the Bethe-Salpeter equation for an X-ray absorption spectrum (on r2SCAN's bands) run on (NF3)(CF4) [R3m] finished: cross-section at the first peak of the N K edge by the Bethe-Salpeter equation = 24.67 Mb
the Bethe-Salpeter equation for an X-ray absorption spectrum (on r2SCAN's bands) run on (NH3OH)N5·2H2O [P2_1/c, No. 14] finished: cross-section at the first peak of the N K edge by the Bethe-Salpeter equation = 5.83 Mb
the Bethe-Salpeter equation for an X-ray absorption spectrum (on r2SCAN's bands) run on ZnAlNOF6 [Imma] finished: cross-section at the first peak of the N K edge by the Bethe-Salpeter equation = 17 Mb
the Bethe-Salpeter equation for an X-ray absorption spectrum (on r2SCAN's bands) run on (NF3)2·HF [C2] finished: cross-section at the first peak of the N K edge by the Bethe-Salpeter equation = 21.65 Mb
the Bethe-Salpeter equation for an X-ray absorption spectrum (on r2SCAN's bands) run on Al9O12(NO2)F2 [P1, No. 1] (remark: at one of N's 2 sites) finished: cross-section at the first peak of the N K edge by the Bethe-Salpeter equation = 7.62 Mb
the Bethe-Salpeter equation for an X-ray absorption spectrum (on r2SCAN's bands) run on (NO)(BF4) [P2_12_12_1, No. 19], element: N finished: cross-section at the first peak of the N K edge by the Bethe-Salpeter equation = 17.28 Mb
the Bethe-Salpeter equation for an X-ray absorption spectrum (on r2SCAN's bands) run on MgAl3(NO2)F12 [R-3m, No. 166] finished: cross-section at the first peak of the N K edge by the Bethe-Salpeter equation = 15.4 Mb
the Bethe-Salpeter equation for an X-ray absorption spectrum (on r2SCAN's bands) run on MoNOF7 [P-1, No. 2] finished: cross-section at the first peak of the N K edge by the Bethe-Salpeter equation = 12.02 Mb
the Bethe-Salpeter equation for an X-ray absorption spectrum (on r2SCAN's bands) run on alpha-NF3 [Pnma, No. 62] finished: cross-section at the first peak of the N K edge by the Bethe-Salpeter equation = 24.3 Mb
the Bethe-Salpeter equation for an X-ray absorption spectrum (on r2SCAN's bands) run on NdNOF4 [P2_1/m, No. 11] finished: cross-section at the first peak of the N K edge by the Bethe-Salpeter equation = 14.18 Mb
the Bethe-Salpeter equation for an X-ray absorption spectrum (on r2SCAN's bands) run on MgAl3NOF12 [Cm, No. 8] finished: cross-section at the first peak of the N K edge by the Bethe-Salpeter equation = 16.8 Mb
the Bethe-Salpeter equation for an X-ray absorption spectrum (on r2SCAN's bands) run on GeN2S2O8F6 [P2_1/c, No. 14] finished: cross-section at the first peak of the N K edge by the Bethe-Salpeter equation = 15.48 Mb